First-principles data

| crystal | space group | theory | ρ_calc [g cm⁻³] | decomposition energy ΔEd (compound minus competing phases) [meV per atom] | cohesive energy of the solid [eV per atom] | lab value |
|---|---|---|---|---|---|---|
| CsGdO2 | R-3m | r2SCAN meta-GGA | 6.99 | -45 | 5.40 | - |
| AgHgAsS3 | Cc | r2SCAN meta-GGA | 5.85 | 4 | 2.70 | density 6.11 g/cm³ (laffittite) |